Calculated properties

At the ωB97M-V//ωB97X-D3(BJ) level, the product complex of the gas-phase reaction Hf(N(CH3)2)3Cp + Si(NH2)4 → Hf(NHSi(NH2)3)(N(CH3)2)2Cp + HN(CH3)2 (singlet; second reactant: a molecular model of an amino group; surface modeled: silicon nitride) (remark: not checked against measurements) shows an enthalpy at 298 K relative to the separated reactants of -63.6 kJ/mol. At the DFT-r2SCAN level, an O atom (bonded to 2 Ga and 1 Zn; 3.36 Å from the defect) at an O vacancy holding two H (charge +2; as one H on metal and a hydroxyl; the missing O was bonded to 3 Zn; nearest metals Zn at 1.8 Å, Zn at 2.2 Å, Zn at 2.5 Å, Zn at 3.2 Å and In at 3.7 Å) in melt-quenched amorphous InGaZnO4 (quench rate 270 K/ps) (remark: not checked against measurements; a learned potential made the glass; without the cell's charged background, about 0.2 eV higher per unit of positive charge; with the core hole its sign may differ) shows an initial-state O 1s binding-energy shift (relative to its element's mean in the defect-free film) of -0.19 eV and an initial-state O 1s binding-energy shift (relative to the same atom without the defect) of -0.07 eV. At the rev-vdW-DF2 level, Zn(Me-amd)(C2H5) adsorbed on Ir(111) (Me-amd: N,N'-dimethylacetamidinate) shows a Zn-N bond length within the adsorbate of 2.06 Å. At the HSE06 ΔSCF on r2SCAN geometries level, Se on O's site in wurtzite ZnO (P63mc) (charge 0, atom: Zn with 3 O at 1.96 to 1.97 Å and 1 Se at 2.33 Å, 2.3 Å from the defect) (remark: such values missed their lab check, which had only other elements) shows a core-level Zn 2p binding-energy shift (relative to the perfect crystal) of 0.12 eV. At the rev-vdW-DF2//r2SCAN+rVV10 level, the reaction pyridine → C5H4N* + H* (by C-H scission) on Pt(111) (clean surface) (1.07 nm² supercell) (remark: r2SCAN+rVV10 missed its lab check on barriers; its electronic state is in doubt) shows an activation barrier (from the adsorbed state) of 0.85 eV and a transition-state energy (relative to the separated reactants) of -0.76 eV. At the transition-state theory on CCSD(T)//PBE0-D3(BJ) level, the gas-phase reaction GeH3(OtBu) → GeH3(OH) + Me2C=CH2 (remark: not checked against measurements) shows a log10 of the high-pressure rate constant in s⁻¹ (200 °C) of -13.6, a log10 of the high-pressure rate constant in s⁻¹ (300 °C) of -8.8 and a log10 of the high-pressure rate constant in s⁻¹ (400 °C) of -5.4. At the LC-ωPBE-D3(BJ)/SMD//B3LYP-D4 with no outer waters level, [CoF2(H2O)4]⁺(aq) + F⁻(aq) ⇌ [CoF3(H2O)3](aq) + H2O (remark: the same calculation in ωB97M-V/SMD missed its lab check; the method's mean absolute error on like measurements is 8.8 log units) shows a log10 of the binding constant at 25 °C of 14.9. At the scalar-relativistic LDA level, an isolated neutral Cd–Pt atom pair (collision treated classically, repulsive wall only, lowest state found, as a function of relative translational energy) (remark: not checked against measurements) shows a momentum-transfer cross section (at 100 eV) of 5.49 Å², a momentum-transfer cross section (at 300 eV) of 3.62 Å², a momentum-transfer cross section (at 1000 eV) of 2.10 Å² and a momentum-transfer cross section (at 3000 eV) of 1.19 Å². At the ωB97M(2)//PBE0-D3(BJ) level, the gas-phase reaction BF3(OH2) → BF3 + H2O (remark: this method missed its lab check) shows a bond dissociation enthalpy at 298 K of 30.5 kJ/mol. At the DFT-HSE06 level, Ca (Im-3m) (r2SCAN structure) (remark: the lattice has imaginary phonons at 295 K in one or more functionals) shows a ballistic conductance per area (across the (001) plane) of 0.730 ×10¹⁵ S/m², a ballistic conductance per area (across the (110) plane) of 0.721 ×10¹⁵ S/m² and a ballistic conductance per area (across the (111) plane) of 0.704 ×10¹⁵ S/m². At the ωB97M-V//ωB97X-D3(BJ) level, the gas-phase dissociation NHiPr⁻ → NiPr⁻ + H (parent molecule: isopropylaminyl radical) (remark: not checked against measurements) shows a dissociation energy at 0 K of 4.06 eV. According to PBE0-D3(BJ), gaseous PH2(tBu) has a P-H distance (centre to ligand) of 1.422 Å, a P-C distance (centre to ligand) of 1.873 Å, an intrinsic atomic orbital charge on the central P of 0.15 e and a Bader charge on the central P of 1.43 e. At the RPBE level, Nb at the (10-11)[1-210] symmetric tilt grain boundary in hcp Ru (one solute atom per 0.66 nm²) (remark: the same calculation in r2SCAN missed its lab check) shows a segregation energy from a substitutional site in bulk Ru (negative if bound) (most stable site) of -0.37 eV. According to r2SCAN+rVV10, the reaction [C5H7O2]* + Ru(tmm)(CO)3 → [C5H7O2]Ru(tmm)(CO)2* + CO (Ru(tmm)(CO)3 = tricarbonyl(trimethylenemethane)ruthenium) at a full inhibitor layer of acetylacetone (enol) (bound by Hacac → C5H7O2* + ½ H2; 3.4 per nm²) on bare (100) face of TiN (1.78 nm² supercell) (remark: not checked against measurements; from a constrained structure, not a true saddle; its electronic state is in doubt) has an activation barrier (from the adsorbed state) of 5.15 eV. At the DFT (LDA) level, rutile TiO2 with 1 Mg_Ti and 1 V_O per 8-f.u. cell (film orientation: (101), in-plane lattice: clamped to IrO2, space group: P1, configuration: lowest in energy found) (remark: not checked against measurements; for one orientation of the dopants) shows a strain energy relative to the stress-free cell of 11.5 meV per formula unit, a mean in-plane stress (positive if tensile) of -3.8 GPa, a strain imposed on the film's plane through the basal lattice constant (positive if tensile) of -2.74 % and a strain imposed on the film's plane through lattice constant c (positive if tensile) of 6.35 %. At the transition-state theory on CCSD(T)//PBE0-D3(BJ) level, the gas-phase reaction Hf(nPr)(OMe)3 → HfH(OMe)3 + propene (remark: not checked against measurements) shows a log10 of the high-pressure rate constant in s⁻¹ (200 °C) of -3.1, a log10 of the high-pressure rate constant in s⁻¹ (300 °C) of -0.3 and a log10 of the high-pressure rate constant in s⁻¹ (400 °C) of 1.8. At the r2SCAN+rVV10 level, a polar o-phase (Pca21) ZrO2 (011) film with 8 layers of metal ions and vacuum on both sides (P along c, 1 Cl⁻ added to the P+ surface and 1 H⁺ to the P− surface per 38 Å²) (remark: not checked against measurements) shows a surface energy (mean of both faces, relative to the crystal and free HCl at 0 K) of 1.2 J/m2, an energy relative to the bulk monoclinic (P21/c) phase and free HCl at 0 K of 403.1 meV per cation and an energy of the crystal that it was cut from relative to the bulk monoclinic (P21/c) phase of 34.8 meV per cation. At the r2SCAN+rVV10 level, the reaction O-H* + MoOF4 → O-MoOF3* + HF on OH-terminated amorphous Ta2O5 (4.7 OH nm⁻²) (1.27 nm² supercell) (remark: one patch of a glass that a learned potential made; the slab has a lower form) shows a length of the new Mo-O bond in the product of 1.79 Å. According to transition-state theory on r2SCAN+rVV10 with PBEsol's prefactor, a single Au adatom on the Pd(111) surface (remark: this method missed its lab check on barriers; the slab's magnetism may be an artefact; only a scale, as the barrier is under 3 kT) has a rate per path of hopping in the easiest direction (250 °C) of 7e+10 s⁻¹ and a rate per path of hopping in the easiest direction (400 °C) of 1.3e+11 s⁻¹. At the r2SCAN+rVV10 level, an isolated slab with 5 metal-atom layers built from bulk P42/nmc HfO2 in the (101) orientation (hkl in the 3.6 × 3.6 × 5.2 Å cell setting, 4 HF/45 Å² adsorbed on each face) (remark: not checked against measurements; it may have no barrier to the lower form; only metastable) shows a surface energy (mean of both faces, relative to the crystal and free HF at 0 K) of -1.0 J/m2, an energy relative to the bulk monoclinic (P21/c) phase and free HF at 0 K of -138.2 meV per cation, an energy change from the bare film (per HF taken up, negative if favorable) of -1.751 eV and an energy above the lowest structure found for this film of 11 meV per cation. At the ωB97M-V//ωB97X-D3(BJ) level, the gas-phase dissociative ionization e⁻ + IrCl(PF3) → Ir(PF3)⁺ + Cl + 2 e⁻ (remark: not checked against measurements) shows a thermochemical threshold energy at 0 K of 11.64 eV. At the DFT (LDA) level, Y-doped wurtzite Al0.75Sc0.25N with Y on 8.33% of cation sites ((0001) film, biaxial strain ε = -2%, one Al32Sc12Y4N48 quasirandom cell, lowest-lying unconstrained +P to −P path found, 48 f.u.) (remark: not checked against measurements) shows a switching barrier of 71.3 meV per formula unit. According to PBE0-D3(BJ)//ωB97X-D3(BJ), the gas-phase electron-impact dissociative ionization TaO(NH2) + e⁻ → NH2⁺ + TaO + 2e⁻ (remark: not checked against measurements) has a thermochemical threshold energy at 0 K of 15.22 eV. According to ωB97M-V//r2SCAN+rVV10, aniline adsorbed on bare Cu2O(111) (molecular adsorption, coverage 0.81 nm⁻²) has an adsorption energy (negative if bound) of -1.99 eV.